DFT results

Calculations on Be2NaRb3F8 (P-3m1, trigonal) with r2SCAN meta-GGA yield a r2SCAN gap without the coupling of 7.77 eV.

With r2SCAN meta-GGA, we obtain for Sm3Cu4Ge4 (Immm) a volume of 18.2 Å³ per atom.

Calculations on Al9Pt2Sr3 (Immm, orthorhombic) with r2SCAN meta-GGA yield a states at the Fermi level of 0.39 per eV per atom.

With r²SCAN+U, we obtain for Na3Li3Fe2C2O14P2 (P1, triclinic) a mean Bader basin volume (Na) of 8.3 Å³, a mean Bader basin volume (Li) of 3.4 Å³, a mean Bader basin volume (Fe) of 10.2 Å³, a mean Bader basin volume (C) of 3.4 Å³, a mean Bader basin volume (P) of 2.8 Å³ and a mean Bader basin volume (O) of 15.6 Å³.

With r²SCAN+rVV10, we obtain for C4H5LiO2 (C2/c, monoclinic) an electron mass within layers of 8.9 m_e, an electron density of states mass of 12 m_e, an effective density of conduction states at 300 K of 9.9e+20 per cm³, a distance to the next conduction band of 0.00 eV, a hole mass of 2.6 m_e and a hole mass within layers of 3.5 m_e.

With r2SCAN meta-GGA, we obtain for Sr5Al3F19 (I4/m) a mean Bader charge (Sr) of 1.75 e, a mean Bader charge (Al) of 2.64 e and a mean Bader charge (F) of -0.88 e.

With r²SCAN+rVV10, we obtain for LaLi3Po3 (R-3, rhombohedral) a formation energy of -1.16 eV per atom.

With r²SCAN shifted to the HSE06 gap, we obtain for Ag3SeF (P21/c) a refractive index at 589 nm (at 11° from a) of 2.71, a refractive index at 589 nm (at 35° from c) of 3.33 and a refractive index at 589 nm (along b) of 3.82.

With r²SCAN+rVV10, we obtain for Al(NO3)(SeO4)·7H2O (P-1, triclinic) a mean Bader charge (N) of 0.90 e, a mean Bader charge (H) of 0.66 e, a mean Bader charge (Al) of 2.62 e, a mean Bader charge (Se) of 2.97 e and a mean Bader charge (O) of -1.12 e.

With r²SCAN+rVV10, we obtain for TeSe2 (P2_1/c, monoclinic) an electrons per atom (filled shells, Te 5s) of 1.9, a band centre from the valence band top (filled shells, Te 5s) of -11.03 eV, an electrons per atom (filled shells, Te 5p) of 3.8, a band centre from the valence band top (filled shells, Te 5p) of -2.95 eV, an electrons per atom (filled shells, Se 4p) of 4.2 and a band centre from the valence band top (filled shells, Se 4p) of -3.44 eV.

With r2SCAN meta-GGA, we obtain for RuLa2Ba4SbO12 (C2/m, monoclinic) an electron mass (along b) of 0.98 m_e.

With r²SCAN+U, we obtain for In2CeKBr6 (R3, rhombohedral) an electrons per atom (filled shells, K 3p) of 6.0, a band centre from the valence band top (filled shells, K 3p) of -13.10 eV, an electrons per atom (filled shells, Ce 5d) of 1.6, an electrons per atom (filled shells, Ce 4f) of 1.2, a band centre from the valence band top (filled shells, Ce 4f) of -0.12 eV and an electrons per atom (filled shells, In 5s) of 1.9.

Calculations on FeMgP2O7 (P-1, triclinic) with r²SCAN+U yield an electron density of states mass of 4.2 m_e, an effective density of conduction states at 300 K of 2.2e+20 per cm³, a distance to the next conduction band of its spin of 0.00 eV, a hole density of states mass of 26 m_e, an effective density of valence states at 300 K of 3.4e+21 per cm³ and a distance to the next valence band of its spin of 0.21 eV.

With r²SCAN+rVV10, we obtain for CsAgCaBr4 (P21/m) a hole mass (along b) of 0.65 m_e and a hole mass (at 5° from a) of 14 m_e.

With r²SCAN + SOC, we obtain for Au2V (Immm, orthorhombic) a magnetic anisotropy constant of 3.47 MJ/m³ and a magnetic anisotropy energy of 1.1 meV per magnetic atom.

With r2SCAN meta-GGA, we obtain for Sr3B6O11F2 (P21) a hole mass (along b) of 19 m_e and a hole mass (at 4° from a) of 49 m_e.

Calculations on ZnAg2I4 (Pmn2_1, orthorhombic) with r²SCAN+rVV10 yield a bulk modulus of 19 GPa.

With r2SCAN meta-GGA, we obtain for In3Sr (P6_3/mmc, hexagonal) an interband ε2 (3 eV) of 9.3 and an interband ε2 (5 eV) of 4.4.

Calculations on NpAg2LiS4 (P2/m, monoclinic) with r2SCAN meta-GGA yield a nearest neighbours (Np–S) of 2.54 Å, a nearest neighbours (Li–S) of 2.57 Å and a nearest neighbours (Ag–S) of 2.62 Å.

Calculations on C8H20I4N4Zn (P-1) with r²SCAN+rVV10 yield a volume of 11.9 Å³ per atom.

Calculations on Y6RhTe2 (Pnma) with r²SCAN+rVV10 yield a volume of 27.8 Å³ per atom.

Calculations on Cu5As (Cmmm, orthorhombic) with r2SCAN meta-GGA yield a width of hyperbolic range of 0.00 eV and a mean interband ε2 from 800 to 2500 nm of 27.

With r2SCAN meta-GGA, we obtain for LaAu2Ga2 (I4/mmm) (remark: metallic, and in good metals electrons carry most of the heat) a bulk over shear modulus of 3.08, a longitudinal sound speed of 3.63 km/s, a transverse sound speed of 1.73 km/s, a mean sound speed of 1.94 km/s, a Debye temperature of 210 K and a minimum lattice thermal conductivity of 0.52 W/(m K).

With r²SCAN+rVV10, we obtain for Bi2HgBaK2 (Pmc2_1, orthorhombic) a calculated band gap of 0.00 eV.